Q: What does HSE06 (partly with r2SCAN force constants) + T-matrix and Boltzmann transport give for the Hf(Ga) defect in ZnInGaO4 (space group R3m) (ordered structure, charge state +1, phonon-carrier scattering neglected, defect concentration 1×10²⁰ cm⁻³, directionally averaged) (remark: the same calculation in r2SCAN missed its lab check on dopants that give free carriers; the real, disordered material conducts heat much less well)?
A: The lattice thermal conductivity at 300 K (with only the defect's mass change) is 22.0 W/(m K).